Simulation summary

formula & symmetry & system & method & remark & result \\
\hline
B31 nickel monosilicide & - & (001) surface, 13.8 Å film & DFT (PBEsol) & - & density of states within about 0.2 eV of the Fermi level 0.386 states/eV per atom \\
TaW2Mo & Imm2 & (010) surface, 4.5 Å film & optB86b-vdW & - & density of states within about 0.2 eV of the Fermi level 1.249 states/eV per atom \\
Nb4Ir5Zn & P4/mmm & (110) surface, 8.1 Å film & r2SCAN+SOC & - & density of states within about 0.2 eV of the Fermi level 0.841 states/eV per atom \\
Sc$_2$NiGa & - & (110) slab, about 9 Å thick (on the ordered crystal's own axes), with Pd for the outermost Ni & HISS & - & density of states within about 0.2 eV of the Fermi level 0.506 states/eV per atom \\
tetragonal Nb$_2$W & I4/mmm, No. 139 & (001) surface, 9.7 Å film & DFT (PBEsol) & - & density of states within about 0.2 eV of the Fermi level 1.321 states/eV per atom \\
tetragonal Y$_4$Ru$_3$Ni & I4/mmm, No. 139 & (100) surface, 7.1 Å film & DFT (PBEsol) & doubtful & density of states within about 0.2 eV of the Fermi level 1.053 states/eV per atom \\
tetragonal ordered Mg$_{0.5}$Zn$_{0.5}$Sc & P4mm, No. 99 & (110) surface, 11.1 Å film & r2SCAN meta-GGA & - & density of states within about 0.2 eV of the Fermi level 1.057 states/eV per atom \\
tetragonal CsCuF$_3$ & P4/mbm, No. 127 & - & r2SCAN meta-GGA & doubtful & density of states within about 0.2 eV of the Fermi level 0.221 states/eV per atom \\
orthorhombic Mo$_2$RhNi & Pmmm, No. 47 & (110) surface, 11.0 Å film & DFT (PBEsol) & - & density of states within about 0.2 eV of the Fermi level 1.019 states/eV per atom \\
lacunar spinel Ti$_4$GaS$_8$ & - & (001) surface, 14.8 Å film & DFT-LDA & - & density of states within about 0.2 eV of the Fermi level 0.691 states/eV per atom \\
Ta5Ru & Cmmm & (010) surface, 6.8 Å film & r2SCAN meta-GGA & - & density of states within about 0.2 eV of the Fermi level 1.001 states/eV per atom \\
monoclinic CaMgAuAl & C2/m, No. 12 & (001) surface, 7.6 Å film & HSE12s & - & density of states within about 0.2 eV of the Fermi level 0.387 states/eV per atom \\
CaScPt2Ga2 & P-3m1 & - & HSE06 hybrid DFT & - & density of states within about 0.2 eV of the Fermi level 0.449 states/eV per atom \\
tetragonal Ti$_4$Rh$_5$Al & P4/mmm, No. 123 & - & DFT (PBEsol) & - & density of states within about 0.2 eV of the Fermi level 0.933 states/eV per atom; shear modulus (Hill average) 68.80 GPa; Young's modulus (Hill average) 186.1 GPa; elastic constant C11 326.6 GPa; elastic constant C12 125.9 GPa; elastic constant C13 176.4 GPa \\
tetragonal PtCu$_2$Al & I$\bar{4}$m2, No. 119 & (100) surface, 5.6 Å film & r2SCAN+SOC & doubtful & density of states within about 0.2 eV of the Fermi level 0.315 states/eV per atom \\
cubic TiMo$_2$Al & F$\bar{4}$3m, No. 216 & - & r2SCAN meta-GGA & - & density of states within about 0.2 eV of the Fermi level 1.029 states/eV per atom; mean Fermi velocity 2.547 10⁵ m/s \\